We ran PBEsol on LiCrPBr (P3m1, #156) and found that its largest spin moment on one atom is 2.920 μB. We ran PBE on a neutral V(As) center (site 2 of 4) in In3Ga2PAs4 (Cm, #8) (calculated in a cell of 30 atoms) and found that its mean outward shift of the defect site's first shell of neighbours is -0.113 Å and its largest shift of a host atom is 0.567 Å. We ran PBEsol on the (010) GeSiN2O surface (Cc, #9) (5.6 Å slab) and found that its ionization potential is 6.40 eV. We ran optB88-vdW on the (111) surface of L12 TaIr3 (Pm-3m) (9.1 Å film) and found that its density of states within about 0.2 eV of the Fermi level is 0.783 states/eV per atom. We ran PBE on a (11-20) film of Si3C (about 8 Å thick, with Sn for the outermost Si) and found that its work function is 4.04 eV. When the (11-20) rhombohedral Bi surface (11.5 Å slab) is calculated with optB88-vdW (remark: doubtful), the density of states within about 0.2 eV of the Fermi level is 0.109 states/eV per atom. We ran PBEsol on a (001) surface slab of HfTa2C3 (hafnium tantalum carbide) (~10 Å thick ({110} of the parent cubic lattice)) and found that its density of states within about 0.2 eV of the Fermi level is 0.353 states/eV per atom. When a Bi(Ta) center in TaMoS3Te (P3m1, #156) (1-in-4 replacement) is calculated with r2SCAN+D3(BJ)-ATM, the substitution energy is 4.68 eV.